First-principles data

* bare RuAl(110), ordered monolayer of the carboxylic acid C13H10O2 (R-COOH → RCOO* + ½ H2, R = biphenyl-4-yl), 3.19 molecules per nm², 2 per cell: rev-vdW-DF2 (remark: r2SCAN+rVV10's magnetism here may be an artefact) mean number of bonds to the surface 2.5 per molecule, mean bond length from the molecule's O to the surface's Al 1.90 Å, mean bond length from the molecule's O to the surface's Ru 2.17 Å
* clean GaN(101̄0), ordered monolayer of the thiol C6HF5S (R-SH → RS* + H*, R = pentafluorophenyl, H* on a surface anion), surface density 2.43 molecules per nm², 2 in each cell: rev-vdW-DF2 mean number of bonds to the surface 1 per molecule, mean bond length from the molecule's S to the surface's Ga 2.29 Å
* adsorbate-free Al(111) surface, ordered monolayer of the carboxylic acid C13H10O2 (R-COOH → RCOO* + ½ H2, R = biphenyl-4-yl), surface density 3.63 molecules per nm², 1 in each cell: rev-vdW-DF2 mean number of bonds to the surface 2 per molecule, mean bond length from the molecule's O to the surface's Al 1.90 Å
* bare α-Al2O3(1-102), ordered monolayer of C6H6O (R-OH → RO* + H*, R = phenyl, H* on a surface anion), 4.11 molecules per nm², 2 per cell: rev-vdW-DF2 mean number of bonds to the surface 1 per molecule, mean bond length from the molecule's O to the surface's Al 1.83 Å
* adsorbate-free Ni(111) surface, ordered monolayer of C6H6O (R-OH → RO* + ½ H2, R = phenyl), surface density 4.81 molecules per nm², 2 in each cell: rev-vdW-DF2 mean number of bonds to the surface 3 per molecule, mean bond length from the molecule's O to the surface's Ni 2.00 Å
* bare monoclinic ZrO2(-111), ordered monolayer of the phosphonic acid C6H2F5O3P (R-PO(OH)2 → RPO3H* + H*, R = pentafluorophenyl, H* on a surface anion), 3.38 molecules per nm², 3 per cell: rev-vdW-DF2 (remark: protons moved, so the layer isn't quite the equation's product) mean number of bonds to the surface 2 per molecule, mean bond length from the molecule's O to the surface's Zr 2.21 Å
* adsorbate-free Ag(111) surface, ordered monolayer of the carboxylic acid C7HF5O2 (R-COOH → RCOO* + ½ H2, R = pentafluorophenyl), surface density 3.47 molecules per nm², 2 in each cell: rev-vdW-DF2 mean number of bonds to the surface 3 per molecule, mean bond length from the molecule's O to the surface's Ag 2.39 Å
* bare tetragonal SrTiO3(001), TiO2-ended, ordered monolayer of the carboxylic acid C7H6O2 (R-COOH → RCOO* + H*, R = phenyl, H* on a surface anion), 3.3 molecules per nm², 1 per cell: rev-vdW-DF2 mean number of bonds to the surface 2 per molecule, mean bond length from the molecule's O to the surface's Ti 2.05 Å
* bare Ta(110), ordered monolayer of the thiol C6HF5S (R-SH → RS* + ½ H2, R = pentafluorophenyl), 4.35 molecules per nm², 2 per cell: rev-vdW-DF2 mean number of bonds to the surface 4 per molecule, mean bond length from the molecule's S to the surface's Ta 2.61 Å
* uncoated wurtzite-phase ZnO (101̄0), ordered monolayer of the phosphonic acid C6H2F5O3P (R-PO(OH)2 → RPO3H* + H*, R = pentafluorophenyl, H* on a surface anion), surface density 2.98 molecules per nm², 1 in each cell: rev-vdW-DF2 mean number of bonds to the surface 2 per molecule, mean bond length from the molecule's O to the surface's Zn 1.96 Å
* adsorbate-free Mo(110) surface, ordered monolayer of the phosphonic acid C7H9O3P (R-PO(OH)2 → RPO3H* + ½ H2, R = benzyl), surface density 4.77 molecules per nm², 2 in each cell: rev-vdW-DF2 mean number of bonds to the surface 2.5 per molecule, mean bond length from the molecule's O to the surface's Mo 2.23 Å